Formula; Case; Functional; Remark; Number of spin-up minus spin-down electrons with the atoms 0.45 Å apart; Number of spin-up minus spin-down electrons with the atoms 0.8 Å apart; Number of spin-up minus spin-down electrons with the atoms 1.2 Å apart; Number of spin-up minus spin-down electrons with the atoms 1.5 Å apart; Number of spin-up minus spin-down electrons with the atoms 1.6 Å apart; Number of spin-up minus spin-down electrons with the atoms 1.8 Å apart
free pair of neutral hafnium and platinum atoms; lowest electronic state found, spin-unrestricted; scalar-relativistic Hartree-Fock; unlike r2SCAN's; 0.00; 4; 4; 2; 2; 2